DFT-r2SCAN gives Sc2N (No. 164) a theoretical bandgap of 0.00 eV.
DD-r2SCANH gives LiBC (P63/mmc) a theoretical bandgap of 1.67 eV.